Q: What does SevenNet-l3i5 (machine-learned potential) give for monoclinic Nb1 Si6 V1 W1 in P2, monoclinic (-1.6% uniaxial strain along [001])?
A: The volume is 13.7 Å³ per atom.